Task: estimate the r2SCAN-D4/SMD//B3LYP-D4 result for the aqueous cleavage of the Si-O bond of SiF2-O in the ring SiF2O(SiH2O)3 (a cluster model of SiO2) by F⁻ (3 further explicit waters, etchant at 1 mol/L, associative path) (remark: this method missed its lab check; the change with temperature is unreliable).
Answer: log10(k_Eyring/s⁻¹) per bond at 80 °C with 1 mol/L etchant 6.9